compound  symmetry  case  method  remark  result
ordered InSb0.125As0.875  F-43m, No. 216  phosphorus in an interstitial position (P_i)  a hydrogen-like model (on r2SCAN+rVV10's band mass)  a hydrogen-like estimate  donor ionisation energy (E_C − E_D) 0.00 eV; deepest defect energy level (above the VBM or below the CBM, whichever is closer) 0.00 eV
La5Pb3C  P63/mcm, No. 193  (11-22) slab  r²SCAN  -  vacuum work function 3.09 eV